Simulation summary

1. AlN, substitutional palladium impurity at the aluminum site, charge 0, spin 3/2, about C3v symmetry, nucleus: Pd with 4 N at 2.08 to 2.10 Å, part of the defect and with the most spin: HSE net spin within the atom's Voronoi cell 1.425 electrons, l = 0 projected spin population in the atom's PAW sphere -0.006 electrons, l = 1 component of the spin population in the atom's PAW sphere 0.061 electrons, atomic d spin population ρ_d (PAW sphere) 1.232 electrons, f-electron spin density integrated over the atomic PAW sphere 0.002 electrons
2. GaN, substitutional iridium impurity at the gallium site, charge 0, spin 1, about Cs symmetry, nucleus: Ga with 4 N at 1.94 to 1.97 Å, 3.26 Å from the atom with the most spin: r2SCAN on HSE06 geometries nuclear quadrupole coupling constant (NQCC) of gallium-69 6.70 MHz, net spin within the atom's Voronoi cell 0.005 electrons
3. the gas-phase ligand exchange WOCl4 + GeH4 → WH(O)Cl3 + GeH3Cl: PBE0-D3(BJ)//ωB97X-D3(BJ) (remark: not checked against measurements) Δ_rH(298 K) 12.0 kJ/mol
4. CH3CCH3 adsorbate on Ni2Al3(10-11), Al-terminated: RPBE//rev-vdW-DF2 (remark: the same calculation in rev-vdW-DF2 missed its lab check) E_form using CH4 gas and H2 gas as references 2.42 eV
5. HfO2 [Pca21], substitutional titanium impurity at the hafnium site paired with a substitutional silicon impurity at the hafnium site, charge +1, spin 1/2, about C1 symmetry, nucleus: Hf with 7 O at 2.00 to 2.47 Å, 2.47 Å from the atom with the most spin: DD-PBE0 on HSE06 geometries (remark: a lower, rearranged state exists; the electron may be partly the host's own) net spin within the atom's Voronoi cell -0.004 electrons
6. gas-phase reaction of AlH(CH3)2 with HN(CH3)2 to form Al(N(CH3)2)(CH3)2 by proton transfer and H2 elimination: PW6B95-D3(BJ)//ωB97X-D3(BJ) Δ_rH(298 K) -87.0 kJ/mol
7. bilayer of GaSe-type Ga2SeTe (Se-Ga-Ga-Te from the bottom) in AbbA CaaC stacking, sites labeled bottom to top, uppercase for anions and lowercase for cations: HSE06 on r2SCAN+rVV10 geometries (remark: not checked against measurements) calculated electronic band gap 1.70 eV
8. bare RuO2(110), etch step *Ru + *OH + HCl(g) → *Ru-Cl + H2O(g) (HCl turning OH into H2O; once the site has reacted with 1 HCl), 1.18 nm² cell: r2SCAN+rVV10 (remark: not checked against measurements; a better way to the gas may need less; no saddle was found; r2SCAN+rVV10's magnetism here may be an artefact) overall barrier including desorption (largest rise from any state to a later one) 2.48 eV
9. La/W co-substituted Pca2₁ Hf0.5Zr0.5O2 (La on 6.25% of cation sites, W on 3.12% of cation sites), stress-free, single Zr15Hf14La2WO64 special quasirandom structure, collective polarization reversal through the Pbcm intermediate with oxygen crossing the cation planes: r2SCAN+rVV10 average relative displacement of anions and cations on polarization reversal 0.712 Å, effective charge per anion over the polarisation reversal path -2.03 e
10. Bi substituted at the Zr position in non-crystalline Ni50Zr50, averaged over sites: r²SCAN (remark: not checked against measurements; a learned potential made the glass; only 2 sites gave a value; sites were chosen for an easy hop of the host's atom) dopant–vacancy pair binding energy, adjacent Zr vacancy, positive if attractive 0.09 eV, vacancy exchange barrier with a neighboring Zr vacancy 0.17 eV
11. interstitial Mo in amorphous Y2Si2O7, charge state 0, averaged over the lowest-energy site in each cell: HSE06 on r2SCAN geometries (remark: not checked against measurements; a learned potential made the glass) E_sol vs. isolated Mo atom -1.29 eV
12. CF2CCHC(CF2)OH adsorbed on the Al/Cu-terminated (101) surface of θ-CuAl2: rev-vdW-DF2 ΔE_ZPE,ads 0.01 eV, net charge of the adsorbed species by Bader analysis -1.56 e, ΔΦ (after minus before adsorption) at one adsorbate per 1.88 nm² 0.05 eV, wavenumber of the stiffest harmonic adsorbate mode 3443 cm⁻¹
13. amorphous In-Zn oxide (In:Zn = 1:1), In atom (bonded to 5 O and 1 H; to 5 O without the defect; 2.16 Å from the defect) at interstitial H (charge -1; as H on metal; nearest metals In at 1.9 Å, Zn at 2.0 Å, In at 2.2 Å, In at 3.0 Å and In at 3.4 Å): r²SCAN (remark: not checked against measurements; a learned potential made the glass; usually not the lowest form at this charge; includes a lasting rearrangement of the glass; without the cell's charged background, about 0.2 eV higher per unit of positive charge; with the core hole its sign may differ) In 1s binding energy shift in the initial-state approximation, relative to the In mean in the pristine film 0.11 eV, initial-state ΔBE(In 1s) vs. the same atom without the defect -0.03 eV
14. rutile-type TiO2 with 1 In and 1 P substituted on the Ti sublattice per 16-formula-unit cell, most stable arrangement identified, unstressed, Cm (No. 8), ideal rutile frame with a ≤ b, mechanically clamped monodomain at 0 K: DFT-LDA (remark: the same calculation in r2SCAN+rVV10 missed its lab check; the cell is polar, so this may be a frozen ferroelectric's response; undoped rutile TiO2 comes out much too soft) mean zero-frequency dielectric permittivity ε(0) 150, static relative permittivity along the a axis 156, static dielectric constant along b 156, static dielectric constant along c 139
15. β-Si3N4(0001) with 6.0 F and 6.0 NH per nm², ligand transfer F* + SiHCl(CH3)2 → Cl* + SiHF(CH3)2, which hands Cl to a top Si atom (originally bonded to 3 N and 1 F), 1.50 nm² cell: r2SCAN+rVV10 (remark: this method missed its lab check on barriers) activation energy E_a, referenced to the adsorbed state 2.28 eV, transition state energy with respect to the separated reactants 1.76 eV, activation energy of the reverse reaction, measured from the adsorbed products 1.98 eV, overall barrier including desorption (largest rise from any state to a later one) 2.28 eV
16. Al2O3(0001) (α phase, clean surface), Cl atom (bonded to P; one of 3 alike) of intact adsorbed PCl3, coverage 0.73 × 10¹⁴ cm⁻²: PBEsol ΔSCF on r2SCAN+rVV10 geometries (remark: its lab check passed, but had no case like this; at best metastable, as a reacted form is lower; less sure, as electrons probably drifted into a level that the hole pulls down) BE(Cl 2p3/2) relative to E_vac of the surface prior to adsorption (single-line experimental calibration) 206.17 eV
17. Ta-terminated (0001) face of θ-TaN, ordered monolayer of the thiol C8H18S (R-SH → RS* + ½ H2, R = octyl), 3.84 molecules per square nanometre, with 2 in the computational cell: rev-vdW-DF2 (remark: this kind of calculation missed its lab check; such changes were mostly too negative) work-function modification Δϕ due to the coating -1.95 eV
18. unpassivated InAs(110) surface, etch step PF3(g) → F (on 1 In) + PF2 (on 1 As) (PF3 breaking its P-F bond), lateral cell size: 1.57 nm²: HSE06-D3(BJ)//r2SCAN+rVV10 (remark: not checked against measurements; the saddle may be that of another motion) forward barrier from the adsorbed state 0.74 eV, TS energy relative to isolated reactants 0.26 eV, back-reaction barrier 0.18 eV, overall forward barrier (maximum energy rise between any two states in reaction order) 0.74 eV
19. aqueous oxidation of the Ge-Ge bond of GeH-Ge at a corner of a ten-atom cage cut from germanium and capped with H, as on a (111) face (a cluster model of germanium) by HO2⁻, explicit solvation by 3 extra waters, 1 molar etchant, oxidation in more than one elementary step: ωB97M-V/C-PCM//B3LYP-D4 (remark: this method missed its lab check; no saddle was found, so a constrained structure stands in for it; in ωB97M-V/SMD it lies below a neighboring minimum, so is no barrier from that side) G_rel of the 1st TS (forming Ge–O bond, 25 °C, zero at separated reactants) 93.2 kJ/mol
20. a single Ge adatom on W(100): transition-state theory on r2SCAN+rVV10 (remark: this method missed its lab check on barriers; the slab's magnetism may be an artefact) surface-diffusion hop rate per path, lowest-barrier direction, 25 °C 1.3e-17 s⁻¹, surface-diffusion hop rate per path, lowest-barrier direction, 100 °C 1.1e-11 s⁻¹, surface-diffusion hop rate per path, lowest-barrier direction, 250 °C 7.2e-05 s⁻¹, surface-diffusion hop rate per path, lowest-barrier direction, 400 °C 0.42 s⁻¹
21. orthorhombic (Pca2_1) Hf0.5Zr0.5O2(111) ferroelectric capacitor with Ru(0001) electrodes at zero bias, 6 cation planes thick, ordered alloy, hcp Ru strained to fit the film, abrupt single-domain model, polarization counted from cubic fluorite, with Sc in place of all the outermost cations and 1/2 O removed for each outermost cation at its top interface, polarized toward the top interface, at the interface that the polarization points away from: r2SCAN+rVV10 (remark: not checked against measurements) area-normalised count of contacts from film hafnium to electrode ruthenium 15.5 per nm², minimum distance between Hf in the film and Ru in the electrode 3.00 Å, average Hf(film)–Ru(electrode) contact distance 3.43 Å
22. aqueous [V(C3H2O4)(H2O)4]⁺, octahedral, triplet, ligand bound by 2 carboxyl O; ligand, in any protonation state: malonate: B3LYP-D4/C-PCM with 12 explicit outer waters V–O(ligand carboxyl) bond distance (mean) 1.971 Å, mean bond length ⟨V–O_w⟩ 2.041 Å, count of donated hydrogen bonds to outer-sphere water 8, number of H-bonds accepted from outer-shell waters 3
23. an O vacancy with added H and F near the interface of nitrided SiO2 on the polar faces of 4H-SiC, 0.9 Å into the amorphous SiO2 from interface 1, the Si face, (0001), of 4H-SiC against nitrided SiO2: HSE (remark: one site in one model) total spin moment in charge state +2 0.00 μB
24. anatase-phase TiO2 in which 1 Zn and 2 Sb replace Ti atoms in a cell of 16 formula units, minimum-energy configuration among those examined, symmetry C2, at zero applied stress: r2SCAN+rVV10 (remark: not checked against measurements) calculated electronic band gap 2.57 eV